Computed values

According to WC, a (100)-oriented film of Ni1 Pt3 (~8 Å thick) has a DOS near EF (about ±0.2 eV) of 1.680 states/eV per atom, a spin polarization near EF of -21.57 % and a largest atomic spin magnetic moment of 0.718 Bohr magnetons.

According to DFT (LDA), the As4 Sc5 Se1 (110) surface in I4/m, tetragonal (slab thickness = 18.1 Å) has a DOS near EF (about ±0.2 eV) of 0.252 states/eV per atom.